{"formula": "Mg2AgCl5", "sg": "Cmcm", "xc": "DFT (r2SCAN)", "E_f [eV atom⁻¹]": -1.71}
{"formula": "WNiGa", "sg": "Cmmm, orthorhombic", "xc": "SG4", "volume per atom [Å³ per atom]": 13.4}
{"formula": "FeGaSi", "sg": "C2/m, monoclinic", "xc": "DFT-PBEsol", "volume per atom [Å³ per atom]": 13.7}
{"formula": "Pb₄SnSe₃Te₂", "sg": "I4mm, tetragonal", "xc": "MS2", "remark": "doubtful: it includes the strain energy of another functional's geometry", "E_f [eV atom⁻¹]": -0.42}
{"formula": "La2Lu2SiGeO", "sg": "I4mm", "xc": "BEEF-vdW", "DOS within ~0.4 eV of E_F [states/eV per atom]": 0.755}
{"formula": "Hf2NbSe6", "sg": "C2/m", "xc": "vdW-DF", "DOS within ~0.2 eV of E_F [states/eV per atom]": 0.389}
{"formula": "LaMgAl₄", "sg": "F4̄3m, cubic", "xc": "HSE12s", "volume per atom [Å³ per atom]": 20.9}
{"formula": "Ca₂NbN₃", "sg": "C2/c, monoclinic", "case": "biaxial ε_∥ = -2%, (010) plane", "xc": "PBEsol+DMFT", "maximum PM-phase persistent d-shell moment [μ_B]": 0.000, "largest instantaneous d-shell magnetic moment [μ_B]": 1.577}
{"formula": "C₂CdN₂Se₂", "sg": "P2₁/c, monoclinic", "xc": "r2SCAN+D3(BJ)-ATM", "E_f [eV atom⁻¹]": 0.19}
{"formula": "Y₃CoAg₂", "sg": "P4/mmm, tetragonal", "xc": "AM05", "DOS within ~0.2 eV of E_F [states/eV per atom]": 0.831, "spin polarisation in the vicinity of the Fermi level [%]": -2.09, "largest atomic spin magnetic moment [μ_B]": 0.797}
{"formula": "Zr₇Te", "sg": "Fm3̄m, cubic", "xc": "MACE-MPA-0 (machine-learned potential)", "volume per atom [Å³ per atom]": 22.2}
{"formula": "SrHgF₄", "sg": "Cmcm, orthorhombic", "xc": "DFT-PBEsol", "E_f [eV atom⁻¹]": -2.56}
{"formula": "C₄H₁₂Br₄FeP", "sg": "F4̄3m, cubic", "xc": "GW (G0W0 from r2SCAN)", "theoretical E_g [eV]": 4.53}
{"formula": "MgSnBi₂", "sg": "I4̄2d, tetragonal", "case": "external pressure of 1.5 GPa", "xc": "DFT (r2SCAN)", "volume per atom [Å³ per atom]": 36.2}
{"formula": "MnFeSn", "sg": "Pnma", "case": "-2.4% biaxial strain in the (001) plane", "xc": "PBEsol+DMFT", "maximum PM-phase persistent d-shell moment [μ_B]": 2.772, "largest instantaneous d-shell magnetic moment [μ_B]": 3.115}
{"formula": "Cr3C2", "sg": "P4/mbm", "case": "+0.5% biaxial strain in the (110) plane", "xc": "PET-OMAD-S (machine-learned potential)", "energy difference ΔE with respect to the unstrained lattice [meV per atom]": 0.666, "half-trace of the in-plane stress tensor (compression negative) [GPa]": 2.581}
{"formula": "GaCoF₆", "sg": "R3̄, rhombohedral", "xc": "TM", "remark": "doubtful: it includes the strain energy of another functional's geometry", "E_f [eV atom⁻¹]": -2.24}
{"formula": "Sc₄CAs₂", "sg": "I4/mmm, tetragonal", "xc": "DFT (r2SCAN)", "volume per atom [Å³ per atom]": 18.7}
{"formula": "SrWF6", "sg": "Fm-3m", "xc": "WC", "ν_VRH": 0.355}
{"formula": "HfMo₆P₄", "sg": "P6̄m2, hexagonal", "case": "external pressure of 3 GPa", "xc": "DFT (r2SCAN)", "DOS within ~0.4 eV of E_F [states/eV per atom]": 0.614}
{"formula": "Sb₂InSn", "sg": "P4/mmm, tetragonal", "case": "biaxial ε_∥ = -2%, (001) plane", "xc": "hybrid DFT (HSE06)", "half-trace of the in-plane stress tensor (compression negative) [GPa]": -3.744}
{"formula": "MoSi3C4", "sg": "Pmm2", "case": "Pm order", "xc": "vdW-DF2", "DOS within ~0.4 eV of E_F [states/eV per atom]": 0.300}
{"formula": "Ag₂ZnGeSe₂Te₂", "sg": "C2, monoclinic", "xc": "hybrid DFT (HSE06)", "theoretical lowest direct bandgap [eV]": 0.586}
{"formula": "TaAg₅Zn₄", "sg": "P4/mmm, tetragonal", "xc": "DFT-PBEsol", "volume per atom [Å³ per atom]": 15.5}
{"formula": "PdCu2Li2", "sg": "R-3m", "xc": "r2SCAN+D3(BJ)", "volume per atom [Å³ per atom]": 11.9}
{"formula": "Zr₄NbC₄", "sg": "I4/m, tetragonal", "xc": "DFT-PBEsol", "DOS within ~0.2 eV of E_F [states/eV per atom]": 0.463, "arithmetic mean of the Voigt and Reuss shear moduli [GPa]": 134.4, "Young's modulus (Voigt–Reuss–Hill average) [GPa]": 330.7, "elastic stiffness constant C11 [GPa]": 408.1, "elastic stiffness constant C12 [GPa]": 87.40, "elastic stiffness constant C13 [GPa]": 111.0}
{"formula": "MgCd₆Se₅Te₂", "sg": "R3m, rhombohedral", "xc": "DFT (r2SCAN)", "volume per atom [Å³ per atom]": 30.4}
{"formula": "ilmenite-type MgGeO3", "sg": "R-3", "case": "+1% uniaxial strain along [0001], other dimensions held", "xc": "rigid-ion Morse (force field)", "energy difference ΔE with respect to the unstrained lattice [meV per atom]": 0.927, "tension-positive uniaxial stress [GPa]": 2.943}
{"formula": "C7H9NO2Se", "sg": "P1", "xc": "HISS", "m_e* [m_0]": 2.33}
{"formula": "LiSc2RuO6", "sg": "C2/m", "xc": "DFT-PBEsol", "DOS within ~0.2 eV of E_F [states/eV per atom]": 0.143, "spin polarisation in the vicinity of the Fermi level [%]": -29.33, "largest atomic spin magnetic moment [μ_B]": 1.871}
{"formula": "WPtS₄", "sg": "P3̄m1, trigonal", "xc": "r2SCAN+rVV10", "volume per atom [Å³ per atom]": 18.8}
{"formula": "TiNbMo₁₄", "sg": "Cmmm, orthorhombic", "case": "uniaxial strain ∥ [001]: +3%, transverse dimensions constant", "xc": "PET-MAD-S 1.6 (machine-learned potential)", "energy difference ΔE with respect to the unstrained lattice [meV per atom]": 12.69, "tension-positive uniaxial stress [GPa]": 8.508}